DFT results

Compound & Space group & System & Functional & Remark & Result \\
\hline
GaAl$_{5}$SbAs$_{5}$ & P3m1 & -1.5% biaxial strain parallel to (0001) & evGW0@r²SCAN & - & calculated smallest direct gap 1.505 eV \\
Rh$_{2}$In$_{3}$ & P-3m1 & uniaxial [0001] strain of -0.8% & HSE06 & - & volume 19.0 Å³ per atom \\
GaAl2P2As & P3m1 & at 0.5 GPa & PET-OMat-S (machine-learned potential) & - & average lattice thermal conductivity at 300 K 38.23 W/(m·K); κ$_{ph}$(300 K) perpendicular to the c axis 41.87 W/(m·K); c-axis component of the lattice thermal conductivity tensor at 300 K 30.94 W/(m·K); isotopically pure lattice thermal conductivity κ$_{pure}$ at 300 K, averaged over x, y and z 38.77 W/(m·K) \\
Ti$_{2}$PtLiIn$_{2}$ & P-6m2 & - & LDA & - & density of states N(E) averaged over approximately E$_{F}$ ± 0.2 eV 0.822 states/eV per atom \\
RuNiGe2 & P4/mmm & - & PBEsol & without LO-TO splitting & ω$_{max}$(Γ) 259 cm⁻¹ \\
CdMgSSe & Cm & - & WC & doubtful: it includes the strain energy of another functional's geometry & formation energy from the elements -0.97 eV/atom \\
AgGaPH & P3m1 & fixed KGaPH cell & r2SCAN & - & calculated E$_{gap}$ 0.88 eV \\
TaRe & Pm-3m & - & SevenNet-0 (machine-learned potential) & - & formation energy from the elements -0.41 eV/atom \\